{"compound": "TiGe2", "space_group": "Cmcm", "method": "r2SCAN", "formation energy [eV per atom]": -0.4}
{"compound": "NaLi5As2", "space_group": "R-3m, rhombohedral", "method": "r2SCAN", "formation energy [eV per atom]": -0.7}
{"compound": "CaCuAs", "space_group": "P6_3/mmc, hexagonal", "method": "r2SCAN", "formation energy [eV per atom]": -0.9}
{"compound": "PSI", "space_group": "P2_1/c, monoclinic", "method": "HSE06+D3", "formation energy [eV per atom]": -0.1}
{"compound": "Ag2CdGeS4", "space_group": "Pmn21", "method": "r2SCAN", "formation energy [eV per atom]": -0.4}
{"compound": "tetragonal bismuth oxide bromide", "method": "r2SCAN", "formation energy [eV per atom]": -1.2, "experimental value": "formation enthalpy -297 kJ/mol"}
{"compound": "SnBr2Cl4", "space_group": "C222, orthorhombic", "method": "PBE", "formation energy [eV per atom]": -0.7}
{"compound": "MgPb2As2", "space_group": "R-3m", "method": "r²SCAN+rVV10", "formation energy [eV per atom]": -0.3}